Simulation summary

HSE06 on r²SCAN geometries predicts that an O atom (bonded to 1 In, 1 Ga and 1 Zn at 1.86 to 2.05 Å) in amorphous InGaZnO4 with a low mass density of 4.75 g cm⁻³ (pristine, quenched model 2) (remark: such values missed their lab check; a learned potential made the glass) has a ¹⁷O QCC (C_Q) of 4.75 MHz.